[r²SCAN] ThRu3B2 in P6/mmm: elastic constant C33 = 403.5 GPa, elastic constant C44 = 88.73 GPa, Poisson's ratio (Hill) = 0.303, aggregate compressional wave velocity V_P = 5.833 km s⁻¹, v_t (polycrystal) = 3.101 km s⁻¹, Debye temperature from elastic wave velocities = 433.2 K
[GGA-PBEsol] Th2Cu in I4/mcm: elastic constant C33 = 116.1 GPa, elastic constant C44 = 38.34 GPa, Poisson's ratio (Hill) = 0.320, aggregate compressional wave velocity V_P = 3.260 km s⁻¹, v_t (polycrystal) = 1.677 km s⁻¹, Debye temperature from elastic wave velocities = 192.8 K